Ir3 Rh1 (C2/m), (010) face, 8.1 Å thick film by DFT-r2SCAN (remark: doubtful: it includes the strain energy of another functional's geometry) → E_surf 3.04 J m-2
rock-salt PbTe, (110) face, 11.4 Å thick film by revPBE → calculated electronic band gap 0.25 eV [lab value: bulk PbTe (Fm-3m): band gap 0.29 eV (bulk)]
S2 Se1 Zn3 (Imm2), (100) face, 9.6 Å thick film by DFT-PBEsol → E_surf 0.48 J m-2
wurtzite AlN (P63mc), (10-10) face, 13.5 Å thick film by revTPSS (remark: doubtful: it includes the strain energy of another functional's geometry) → E_surf 2.31 J m-2
Ge1 Ni2 Si1 (P21/m) by RPBE → calculated electronic band gap 0.00 eV
Ga1 In1 O6 Sc2 (P-3m1), (10-10) face, 5.8 Å thick film by rSCAN (remark: doubtful: it includes the strain energy of another functional's geometry) → E_surf 1.08 J m-2
CuRu (P4/mmm) by DFT (LDA) (remark: doubtful: it includes the strain energy of another functional's geometry) → mixing energy relative to Cu and Ru in the Fm-3m structure 340.7 meV/atom
ThAl2 (P6/mmm), (11-20) surface, 11.0 Å film by BLYP (remark: doubtful: it includes the strain energy of another functional's geometry) → E_surf 1.02 J m-2